Simulation summary

[r2SCAN-D4//ωB97X-D3(BJ)] the gas-phase oxidative addition WCp2 + GeH4 → WH(GeH3)Cp2 (remark: the same calculation in ωB97M-V missed its lab check on activation energies; spin-contaminated; strong spin-orbit coupling is left out): activation enthalpy at 298 K relative to the separated reactants on the singlet surface = 22.4 kJ/mol
[PW6B95-D3(BJ)//ωB97X-D3(BJ)] the gas-phase ligand exchange SiF4 + SiH2Cl2 → SiHF3 + SiHCl2F (remark: not checked against measurements): activation enthalpy at 298 K relative to the separated reactants on the singlet surface = 161.0 kJ/mol